DFT results

Crystal; Space group; Case; Theory; Result
BaSrSiO₄; P2₁/m; neutral vacant Ba site (VBa), 28-atom cell, chemical potentials of the pure elements; DFT (PBEsol); formation energy 9.21 eV
PtAu; P6₃/mmc; (101̄0) surface, film 14.5 angstroms in thickness; r2SCAN+SOC; work function 5.49 eV